DFT results

Calculations on a ReB2/AlGaN2(0001) Schottky contact with r2SCAN with HSE06 band edges (remark: this method failed its lab check) yield an electron barrier of 0.24 eV and a hole barrier of 3.94 eV.
Calculations on SrHfO3/AgNbO3 on NdScO3(001) with a dielectric-dependent hybrid+SOC yield a hole barrier from the first layer into the second of -1.264 eV, a theoretical first layer's gap of 6.321 eV and a theoretical second layer's gap of 2.225 eV.
Calculations on a crystalline MoWN2/amorphous Al2O3 gate stack, with 7 interfacial O atoms per nm² with DFT-r2SCAN (remark: a learned potential made the glass) yield a work function of the parted electrode of 6.084 eV.
With DFT-r2SCAN, we obtain for Sb in place of Si at the interface of ScSi(010) on Si(001) (1.69×10¹⁴ per cm²) (remark: a lone dopant may differ; an idealized interface; this method failed its lab check) an energy relative to the main interface site (in place of Si, in the interior of Si) of 1.07 eV, an energy relative to the main interface site (in place of Si, in the seventh atomic layer of Si) of 1.08 eV, an energy relative to the main interface site (in place of Si, in the third atomic layer of Si) of 1.19 eV, an energy relative to the main interface site (in place of Si, in the first atomic layer of Si) of 0.00 eV, an energy relative to the main interface site (in place of Si, in the third atomic layer of ScSi) of 0.42 eV and an energy relative to the main interface site (in place of Si, in the interior of ScSi) of 0.33 eV.
With a dielectric-dependent hybrid+SOC, we obtain for LaScO3/PbZr0.5Ti0.5O3 on PbZr0.5Ti0.5O3(001) (remark: this method failed a lab check: barrier for electrons) an electron barrier from the first layer into the second of -2.036 eV.
With r2SCAN+rVV10 with HSE06 band edges, we obtain for the cubic SiGe(110)/hexagonal AgCoO2(10-10) heterointerface a valence offset (film less substrate) of 1.42 eV and a conduction offset (film less substrate) of -0.37 eV.
Calculations on a film of Nb(110) on tetragonal zirconia-structured ZrO2(101) with r2SCAN+rVV10 (remark: this method failed a lab check: a work of adhesion's change between two substrates) yield a work of separation of 2.12 J/m², a work of adhesion (at most twice the metal's surface energy) of 2.12 J/m² and a contact angle of 98 degrees.
Calculations on the 4H-SiC–amorphous Si0.8Ga0.2O1.38N0.35 interface with r2SCAN with hybrid band edges (remark: a learned potential made the glass) yield a hole barrier of 1.918 eV.
With DFT-r2SCAN, we obtain for a crystalline ZrAlN2/amorphous HfSiO4 gate stack, with 7 interfacial O atoms per nm² (remark: a learned potential made the glass) a work function of the parted electrode of 5.297 eV.
With r2SCAN+rVV10 with HSE06 band edges, we obtain for monoclinic NbTe2(20-1)/cubic ZnS(100) (remark: this method failed a lab check: a barrier's change between two metals on one substrate) an electron barrier of 2.55 eV and a hole barrier of 0.85 eV.
Calculations on amorphous Ta0.8Dy0.2O1.97N0.22 on 4H-SiC with r2SCAN with hybrid band edges (remark: a learned potential made the glass; this method failed a lab check: barrier for electrons; 4f levels left out) yield an electron barrier of 0.10 eV.
With DFT-r2SCAN, we obtain for a FeB4/diamond(110) Schottky contact an interface energy of 3.86 J/m².